Calculated properties

Q: What does PET-OMat-S (machine-learned potential) give for trigonal NaAg₃Li₂Sb₂ (P3m1, #156) (remark: doubtful: the cell and its end members may not have kept one structure)?
A: The energy of mixing from Na2LiSb and Ag2LiSb in the P63/mmc structure is -1.106 meV/atom.